First-principles data

At the PBEsol level, Zr6CuSn (space group Fm-3m) shows a formation energy from the elements of -0.25 eV atom⁻¹. According to r²SCAN+rVV10, InCl (indium chloride) (space group Cmcm, no. 63) has a magnetization M of 0.00 μ_B/atom. According to HSE06, Pb2OBrCl (space group Cmme, no. 67) has a calculated E_g^dir of 3.08 eV. At the PBEsol+DMFT at 600 K with a fixed double counting level, CuMnS2 (copper manganese sulfide) (space group I-42d, no. 122) (double counting: fixed, kelvin: 600) shows a magnetic-ion contribution to the states at the poorer edge of the DMFT gap (0 if there is no gap or a wide band sets it) of 0.0 %. According to r²SCAN, La2CoSn4 intermetallic (space group P-1, no. 2) has a magnetization M of 0.00 μ_B/atom. According to r²SCAN, HfTaIr4B4 (hafnium tantalum iridium boride) (space group P1, no. 1) has an average volume per atom of 11.7 A^3/atom. At the the free ion's multiplets level, CeB2C2 (space group P4/mbm) shows an effective paramagnetic moment μ_eff of the isolated f-electron ion at room temperature of 2.6 μ_B. At the r²SCAN+rVV10 level, SbOF (space group P21/m) shows a magnetization M of 0.00 μ_B/atom.